DFT results

crystal & space group & functional & result \\
\hline
CuMnIn2Te4 & I-42m & r2SCAN+rVV10 & u$_{rms}$ of Cu along c at 298 K 0.171 angstrom; r.m.s. amplitude of thermal vibration of Cu transverse to the c-axis at T = 298 K 0.159 angstrom; u$_{rms}$ of Mn along c at 298 K 0.167 angstrom; r.m.s. amplitude of thermal vibration of Mn transverse to the c-axis at T = 298 K 0.153 angstrom; u$_{rms}$ of In along c at 298 K 0.162 angstrom; r.m.s. amplitude of thermal vibration of In transverse to the c-axis at T = 298 K 0.167 angstrom \\
Cr2 In2 Mn1 S6 & C2/m, No. 12 & r2SCAN meta-GGA & rms displacement of Cr along the a axis at 298 K 0.081 angstrom; rms displacement u$_{rms}$ of Cr along [010] at T = 298 K 0.085 angstrom; u$_{rms}$ of Cr along c at 298 K 0.083 angstrom; rms displacement of S along the a axis at 298 K 0.090 angstrom; rms displacement u$_{rms}$ of S along [010] at T = 298 K 0.088 angstrom; u$_{rms}$ of S along c at 298 K 0.094 angstrom \\